Computed values

[DFT-r2SCAN] NiSi64(111) slab (space group P-43m), terminated by 16 Si, with 16 Si, 16 Si, 16 Si and Ni beneath: workfunction = 4.93 eV
[DFT-r2SCAN] Pd5AlGe(112) slab (space group P4/mmm), terminated by 2 Pd, with PdAlGe beneath: workfunction = 4.77 eV